Simulation summary

TaLi₅O₅ (space group C2/m), uniaxial [100] strain of +1.6% by PET-MAD-S 1.6 (machine-learned potential) => V/N 10 Å3/atom
NbTaN₂ (space group P-6m2), uniaxial [1-100] strain of +2.4% by DFT-PBE => lattice parameter a 3.005 angstrom, unit-cell parameter c 5.766 angstrom, mass per unit volume 11.29 g/cm3, mean nearest-neighbour distance 2.234 angstrom, minimum distance from N to its nearest neighbors 2.232 angstrom, longest N–X distance (X = first-shell neighbor) 2.267 angstrom
GaAlAsBi (space group I2₁2₁2₁), +2% biaxial strain in (001), no Poisson relaxation by DFT-PBEsol => elastic strain energy 7.583 meV atom⁻¹, mean in-plane stress σ∥ (positive = tensile) 2.240 GPa
V₂NiLi₂O₇ (space group P2₁) by PBE+U => formation energy from the elements -2.2 eV/atom